Computed values

Q: What does r2SCAN give for Sr10O(PO4)6 [P3]?
A: The conduction-band effective mass is 1.00 m0.

Q: What does r2SCAN+rVV10 give for triclinic Na₂AgCdBr₆ [P1]?
A: The conduction-band effective mass is 7.90 m0.

Q: What does r2SCAN+U+rVV10 give for cubic cesium manganese chloride?
A: The conduction-band effective mass is 0.59 m0.

Task: estimate the r2SCAN result for trigonal KHgAlF₆ [P-31c].
Answer: conduction-band effective mass 0.87 m0

Q: What does r2SCAN+rVV10 give for triclinic C₁₂H₄₀As₂Mn₃N₈S₈ [P-1]?
A: The conduction-band effective mass is 1.40 m0.

Q: What does r2SCAN give for trigonal TbDyO₂Se [P3m1]?
A: The conduction-band effective mass is 0.63 m0.

Task: estimate the r2SCAN result for triclinic RbHSeO₄ (rubidium hydrogen selenate) [P1].
Answer: conduction-band effective mass 0.66 m0

Task: estimate the r2SCAN result for monoclinic Ca₃Cu₂Si₄O₁₄ [C2/c].
Answer: conduction-band effective mass 13.00 m0

Q: What does r2SCAN+rVV10 give for orthorhombic BaP [Pbca]?
A: The conduction-band effective mass is 0.69 m0.

Task: estimate the r2SCAN+U result for FePaV2O8 [Cm].
Answer: conduction-band effective mass 6.30 m0

Q: What does r2SCAN+rVV10 give for C7H6N2S [P21/m]?
A: The conduction-band effective mass is 8.10 m0.

Task: estimate the r2SCAN+rVV10 result for triclinic C₁₀H₈N₂O₂S [P-1].
Answer: conduction-band effective mass 8.00 m0

Task: estimate the r2SCAN+rVV10 result for Rb4Au2ICl [P2/m].
Answer: conduction-band effective mass 0.56 m0

Q: What does r2SCAN+rVV10 give for CrZr6I12 [R-3]?
A: The conduction-band effective mass is 2.20 m0.

Q: What does r2SCAN give for monoclinic PrCrO₄Cl [C2/m]?
A: The conduction-band effective mass is 2.80 m0.

Q: What does r2SCAN+rVV10 give for orthorhombic La₂AgInSe₅ [Cmc2₁]?
A: The conduction-band effective mass is 0.35 m0.

Q: What does r2SCAN+rVV10 give for orthorhombic CsAg₃Cl₄ [Cmmm]?
A: The conduction-band effective mass is 0.39 m0.

Task: estimate the r2SCAN result for Zn2PN3 [Cmc21].
Answer: conduction-band effective mass 0.34 m0

Q: What does r2SCAN+U give for trigonal Ba₃NiNb₂O₉ (barium nickel niobate) [P-3m1]?
A: The conduction-band effective mass is 1.40 m0.

Q: What does r2SCAN+U+rVV10 give for monoclinic Rb₃MnCl₆ [P2₁/c]?
A: The conduction-band effective mass is 6.50 m0.

Task: estimate the r2SCAN+rVV10 result for monoclinic RbKMoS₄ [P2₁/m].
Answer: conduction-band effective mass 2.00 m0

Task: estimate the r2SCAN result for orthorhombic CoC₂N₄H₂ (cobalt hydrogencyanamide) [Pnnm].
Answer: conduction-band effective mass 2.70 m0

Task: estimate the r2SCAN result for orthorhombic YMgInS₄ [Imma].
Answer: conduction-band effective mass 0.23 m0

Task: estimate the r2SCAN+rVV10 result for monoclinic BaTeSe₃ [P2₁/m].
Answer: conduction-band effective mass 0.36 m0